Computed values

- ICl2 (space group #1): r2SCAN+rVV10 E_hull 22 meV/atom, crystal binding energy relative to isolated atoms 1.66 eV per atom, ρ 3.21 g cm⁻³, E_form (SOC) -0.303 eV per atom